According to r²SCAN with semicore states, a Zn atom (bonded to 4 O at 1.90 to 2.09 Å) in low-density non-crystalline InGaZnO4 (mass density 4.75 g/cm³) (defect-free, quenched sample 2) (remark: such values missed their lab check; a learned potential made the glass) has a quadrupole coupling C_Q of ⁶⁷Zn of 23.3 MHz.
At the LAK on r²SCAN geometries level, a Zn atom (bonded to 4 O; 3.97 Å from the defect) at an O vacancy (charge 0; the missing O was bonded to 1 In, 1 Ga and 2 Zn; nearest metals Ga at 1.6 Å, Zn at 1.7 Å, In at 2.4 Å, Zn at 2.6 Å and Zn at 3.3 Å) in amorphous In-Ga-Zn-O (In:Ga:Zn = 1:1:4) (remark: such values missed their lab check; a learned potential made the glass) shows a quadrupole coupling C_Q of ⁶⁷Zn of -15.1 MHz.
According to r²SCAN, a Zn atom (bonded to 4 O; to 5 O without the defect; 2.11 Å from the defect) at an O vacancy (charge 0; the missing O was bonded to 3 In and 1 Zn; nearest metals In at 1.8 Å, In at 2.0 Å, Zn at 2.1 Å, In at 2.6 Å and Ga at 3.3 Å) in amorphous In-Ga-Zn-O (In:Ga:Zn = 2:1:1) (remark: such values missed their lab check; a learned potential made the glass) has a quadrupole coupling C_Q of ⁶⁷Zn of 14.8 MHz and a field-gradient asymmetry η of 0.51.